Simulation summary

compound  system  theory  remark  result
Si3Ge (P-4m2) with a substitutional Sb concentration of 3.8×10²⁰/cm³ (3.12% of Ge lattice sites)  ordered alloy, periodic array of neutral dopants, at the undoped r2SCAN lattice, no spin-orbit coupling  r2SCAN meta-GGA  not checked against measurements; the sampled k-points may miss some valleys  electron Fermi energy (E_F − E_c) with the donors replaced by host atoms and their electrons compensated by jellium 0.298 eV
Si3Ge (P-4m2) with a substitutional Bi concentration of 7.5×10²⁰/cm³ (6.25% of Ge lattice sites)  ordered alloy, periodic array of neutral dopants, at the undoped r2SCAN lattice, no spin-orbit coupling  r2SCAN meta-GGA  not checked against measurements  Fermi level relative to the conduction band minimum in the rigid-band model of the undoped host with the same number of electrons 0.403 eV; Fermi-level density of states N(E_F) for the same number of electrons in rigid host bands 4.2e+21 per eV per cm³
2H-WS2 (space group P63/mmc) doped with 2.3×10²¹ cm⁻³ bromine occupying 6.25% of the sulfur sites  bulk layered crystal, periodic array of neutral dopants, at the undoped r2SCAN+rVV10 lattice, no spin-orbit coupling  HSE06 on r2SCAN+rVV10 geometries  not checked against measurements; the sampled k-points may miss some valleys  electron Fermi energy (E_F − E_c) with the donors replaced by host atoms and their electrons compensated by jellium 0.277 eV
SiGe (F-43m) at a substitutional P doping level of 7.3×10²⁰ cm⁻³ (Ge-site dopant fraction x = 3.12%)  ordered alloy, periodic array of neutral dopants, at the undoped r2SCAN lattice, no spin-orbit coupling  LAK on r2SCAN geometries  not checked against measurements  Fermi level relative to the conduction band minimum in the rigid-band model of the undoped host with the same number of electrons 0.226 eV; Fermi-level density of states N(E_F) for the same number of electrons in rigid host bands 5.1e+21 per eV per cm³
phosphorus-doped 3C-SiC (F-43m) with [P_C] = 7.6×10²⁰ cm⁻³ (1.56% of that sublattice)  periodic array of neutral dopants, at the undoped r2SCAN lattice, no spin-orbit coupling  LAK on r2SCAN geometries  not checked against measurements  Fermi level relative to the conduction band minimum in the rigid-band model of the undoped host with the same number of electrons 0.410 eV; Fermi-level density of states N(E_F) for the same number of electrons in rigid host bands 3e+21 per eV per cm³
heavily hydrogen-doped β-Ga2O3 (C2/m) with dopants occupying 2.78% of the oxygen sites (1.6×10²¹ atoms/cm³)  periodic array of neutral dopants, site beside 3 Ga (1 of them tetrahedral), at the undoped r2SCAN lattice, site symmetry m, no spin-orbit coupling  HSE06 on r2SCAN geometries  not checked against measurements; another form is close in energy, and other methods may prefer it  Fermi level relative to the conduction band minimum in the rigid-band model of the undoped host with the same number of electrons 1.371 eV; Fermi-level density of states N(E_F) for the same number of electrons in rigid host bands 2.2e+21 per eV per cm³
Si-substituted InAs (F-43m, In-site dopant fraction 6.25%, dopant concentration 1.1×10²¹ cm⁻³)  periodic array of neutral dopants, at the undoped r2SCAN+rVV10 lattice, no spin-orbit coupling  HSE06 on r2SCAN geometries  not checked against measurements  Fermi level relative to the conduction band minimum in the rigid-band model of the undoped host with the same number of electrons 1.501 eV; Fermi-level density of states N(E_F) for the same number of electrons in rigid host bands 5e+21 per eV per cm³
heavily doped InGaZnO4 (R3m) in which 1.4×10²¹ tungsten atoms per cm³ replace 11.1% of the gallium atoms  crystal with Ga and Zn in separate layers, periodic array of neutral dopants, at the undoped r2SCAN lattice, site symmetry m, no spin-orbit coupling  TASK on r2SCAN geometries  not checked against measurements; another form is close in energy, and other methods may prefer it  electron Fermi energy (E_F − E_c) with the donors replaced by host atoms and their electrons compensated by jellium 1.261 eV
4H-SiC (P63mc) with As on 0.781% of the Si sites (3.8×10²⁰ cm⁻³)  periodic array of neutral dopants, site beside 4 C (quasi-cubic), at the undoped r2SCAN lattice, site symmetry 3m, no spin-orbit coupling  LAK on r2SCAN geometries  not checked against measurements; another form is close in energy, and other methods may prefer it; the Fermi level is uncertain  E_F − E_CBM 0.196 eV
In2O3 (Ia-3) doped with tantalum to 9.5×10²⁰ cm⁻³ (3.12% of the indium sites)  periodic array of neutral dopants, site beside 6 O, at the undoped r2SCAN lattice, site symmetry 2, no spin-orbit coupling  LAK on r2SCAN geometries  not checked against measurements; another form is close in energy, and other methods may prefer it  electron Fermi energy (E_F − E_c) with the donors replaced by host atoms and their electrons compensated by jellium 1.660 eV
GaAs (F-43m) with Ge on 3.12% of the Ga sites (6.9×10²⁰ cm⁻³)  periodic array of neutral dopants, at the undoped r2SCAN lattice, no spin-orbit coupling  r2SCAN meta-GGA  not checked against measurements  Fermi level relative to the conduction band minimum in the rigid-band model of the undoped host with the same number of electrons 0.747 eV; Fermi-level density of states N(E_F) for the same number of electrons in rigid host bands 3.3e+21 per eV per cm³
hexagonal ZnO (P63mc) with Sb substituting for 2.78% of the Zn atoms (1.2×10²¹ cm⁻³)  periodic array of neutral dopants, at the undoped r2SCAN lattice, site symmetry 3m, no spin-orbit coupling  LAK on r2SCAN geometries  not checked against measurements; another form is close in energy, and other methods may prefer it  electron Fermi energy (E_F − E_c) with the donors replaced by host atoms and their electrons compensated by jellium 1.185 eV
SiGe (F-43m) at a substitutional Sb doping level of 7.3×10²⁰ cm⁻³ (Ge-site dopant fraction x = 3.12%)  ordered alloy, periodic array of neutral dopants, at the undoped r2SCAN lattice, no spin-orbit coupling  r2SCAN meta-GGA  not checked against measurements  Fermi level relative to the conduction band minimum in the rigid-band model of the undoped host with the same number of electrons 0.234 eV; Fermi-level density of states N(E_F) for the same number of electrons in rigid host bands 4.9e+21 per eV per cm³
tungsten-doped SnO2 (space group P42/mnm) with 4.17% of the tin substituted (1.1×10²¹ dopant atoms/cm³)  periodic array of neutral dopants, at the undoped r2SCAN lattice, no spin-orbit coupling  TASK on r2SCAN geometries  not checked against measurements; dopant states pin the Fermi level, so the carrier count is an estimate  Fermi level relative to the conduction band minimum in the rigid-band model of the undoped host with the same number of electrons 0.759 eV; Fermi-level density of states N(E_F) for the same number of electrons in rigid host bands 1.1e+21 per eV per cm³
ZnO:Hf (P6₃mc) with [Hf] = 8.8×10²⁰ cm⁻³ (2.08% of Zn sites)  periodic array of neutral dopants, at the undoped r2SCAN lattice, no spin-orbit coupling  TASK on r2SCAN geometries  not checked against measurements  electron Fermi energy (E_F − E_c) with the donors replaced by host atoms and their electrons compensated by jellium 1.419 eV
InGaZnO4 (R3m) with Ti on 25% of the Ga sites (3.1×10²¹ cm⁻³)  crystal with Ga and Zn in separate layers, periodic array of neutral dopants, at the undoped r2SCAN lattice, no spin-orbit coupling  r2SCAN meta-GGA  not checked against measurements; the band is ill-defined, so it's taken as rigid; dopant states pin the Fermi level, so the carrier count is an estimate  E_F − E_CBM 1.442 eV
heavily antimony-doped Si3Ge (P-4m2) with 4.17% silicon-site substitution (1.5×10²¹ cm⁻³)  ordered alloy, periodic array of neutral dopants, site beside 2 Si and 2 Ge, at the undoped r2SCAN lattice, site symmetry mm2, no spin-orbit coupling  HSE06 on r2SCAN geometries  not checked against measurements; another form is close in energy, and other methods may prefer it; the sampled k-points may miss some valleys  electron Fermi energy (E_F − E_c) with the donors replaced by host atoms and their electrons compensated by jellium 0.549 eV
hexagonal ZnO (P63mc) with Br substituting for 2.78% of the O atoms (1.2×10²¹ cm⁻³)  periodic array of neutral dopants, at the undoped r2SCAN lattice, no spin-orbit coupling  r2SCAN meta-GGA  not checked against measurements  electron Fermi energy (E_F − E_c) with the donors replaced by host atoms and their electrons compensated by jellium 1.222 eV
InAs (F-43m) at a substitutional Ge doping level of 5.6×10²⁰ cm⁻³ (In-site dopant fraction x = 3.12%)  periodic array of neutral dopants, at the undoped r2SCAN+rVV10 lattice, no spin-orbit coupling  TASK on r2SCAN geometries  not checked against measurements  Fermi level relative to the conduction band minimum in the rigid-band model of the undoped host with the same number of electrons 1.256 eV; Fermi-level density of states N(E_F) for the same number of electrons in rigid host bands 3.1e+21 per eV per cm³
Sb-doped Ge (Fd-3m, 3.4×10²⁰ cm⁻³, 0.781 at.% substitutional Sb)  periodic array of neutral dopants, at the undoped r2SCAN lattice, no spin-orbit coupling, conduction band edge taken at L  r2SCAN meta-GGA  not checked against measurements; the sampled k-points may miss some valleys  electron Fermi energy (E_F − E_c) with the donors replaced by host atoms and their electrons compensated by jellium 0.291 eV
heavily antimony-doped 4H-SiC (P6_3mc) with 1.56% silicon-site substitution (7.6×10²⁰ cm⁻³)  periodic array of neutral dopants, site beside 4 C (hexagonal), at the undoped r2SCAN lattice, site symmetry 3m, no spin-orbit coupling  TASK on r2SCAN geometries  not checked against measurements; another form is close in energy, and other methods may prefer it  E_F − E_CBM 0.327 eV
Bi-doped Ge (Fd-3m, 8.1×10²⁰ cm⁻³, 1.85 at.% substitutional Bi)  periodic array of neutral dopants, at the undoped r2SCAN lattice, no spin-orbit coupling, conduction band edge taken at L  HSE06 on r2SCAN geometries  not checked against measurements  Fermi level relative to the conduction band minimum in the rigid-band model of the undoped host with the same number of electrons 0.428 eV; Fermi-level density of states N(E_F) for the same number of electrons in rigid host bands 5e+21 per eV per cm³
Zr-doped InGaZnO4 (R3m, 4% of Ga sites, 4.9×10²⁰ cm⁻³)  crystal with Ga and Zn in separate layers, periodic array of neutral dopants, at the undoped r2SCAN lattice, no spin-orbit coupling  LAK on r2SCAN geometries  not checked against measurements  Fermi level relative to the conduction band minimum in the rigid-band model of the undoped host with the same number of electrons 0.762 eV; Fermi-level density of states N(E_F) for the same number of electrons in rigid host bands 1.2e+21 per eV per cm³
heavily doped InGaZnO4 (R3m) in which 3.1×10²¹ zirconium atoms per cm³ replace 25% of the gallium atoms  crystal with Ga and Zn in separate layers, periodic array of neutral dopants, at the undoped r2SCAN lattice, no spin-orbit coupling  TASK on r2SCAN geometries  not checked against measurements  electron Fermi energy (E_F − E_c) with the donors replaced by host atoms and their electrons compensated by jellium 1.933 eV
heavily doped InGaZnO4 (R3m) in which 1.4×10²¹ silicon atoms per cm³ replace 11.1% of the gallium atoms  crystal with Ga and Zn in separate layers, periodic array of neutral dopants, at the undoped r2SCAN lattice, no spin-orbit coupling  TASK on r2SCAN geometries  not checked against measurements  Fermi level relative to the conduction band minimum in the rigid-band model of the undoped host with the same number of electrons 1.249 eV; Fermi-level density of states N(E_F) for the same number of electrons in rigid host bands 2.1e+21 per eV per cm³
GaN:Si (P6₃mc) with [Si] = 9.2×10²⁰ cm⁻³ (2.08% of Ga sites)  periodic array of neutral dopants, at the undoped r2SCAN lattice, no spin-orbit coupling  TASK on r2SCAN geometries  not checked against measurements  electron Fermi energy (E_F − E_c) with the donors replaced by host atoms and their electrons compensated by jellium 1.161 eV
hexagonal ZnO (P63mc) with Zr substituting for 6.25% of the Zn atoms (2.6×10²¹ cm⁻³)  periodic array of neutral dopants, at the undoped r2SCAN lattice, no spin-orbit coupling  r2SCAN meta-GGA  not checked against measurements  Fermi level relative to the conduction band minimum in the rigid-band model of the undoped host with the same number of electrons 2.400 eV; Fermi-level density of states N(E_F) for the same number of electrons in rigid host bands 5.1e+21 per eV per cm³
InP (F-43m) with Se on 1.56% of the P sites (3.1×10²⁰ cm⁻³)  periodic array of neutral dopants, at the undoped r2SCAN+rVV10 lattice, no spin-orbit coupling  r2SCAN meta-GGA  not checked against measurements  Fermi level relative to the conduction band minimum in the rigid-band model of the undoped host with the same number of electrons 0.819 eV; Fermi-level density of states N(E_F) for the same number of electrons in rigid host bands 2.4e+21 per eV per cm³
hexagonal ZnO (P63mc) with In substituting for 6.25% of the Zn atoms (2.6×10²¹ cm⁻³)  periodic array of neutral dopants, at the undoped r2SCAN lattice, no spin-orbit coupling  LAK on r2SCAN geometries  not checked against measurements; the Fermi level is uncertain  E_F − E_CBM 1.672 eV
GaAs (F-43m) with Ge on 6.25% of the Ga sites (1.4×10²¹ cm⁻³)  periodic array of neutral dopants, at the undoped r2SCAN lattice, no spin-orbit coupling  r2SCAN meta-GGA  not checked against measurements  Fermi level relative to the conduction band minimum in the rigid-band model of the undoped host with the same number of electrons 0.879 eV; Fermi-level density of states N(E_F) for the same number of electrons in rigid host bands 7.6e+21 per eV per cm³
hexagonal ZnO (P63mc) with Ti substituting for 2.78% of the Zn atoms (1.2×10²¹ cm⁻³)  periodic array of neutral dopants, at the undoped r2SCAN lattice, no spin-orbit coupling  LAK on r2SCAN geometries  not checked against measurements  electron Fermi energy (E_F − E_c) with the donors replaced by host atoms and their electrons compensated by jellium 1.653 eV
SiGe (F-43m) at a substitutional Bi doping level of 2.2×10²⁰ cm⁻³ (Si-site dopant fraction x = 0.926%)  ordered alloy, periodic array of neutral dopants, at the undoped r2SCAN lattice, no spin-orbit coupling  TASK on r2SCAN geometries  not checked against measurements  Fermi level relative to the conduction band minimum in the rigid-band model of the undoped host with the same number of electrons 0.104 eV; Fermi-level density of states N(E_F) for the same number of electrons in rigid host bands 3.1e+21 per eV per cm³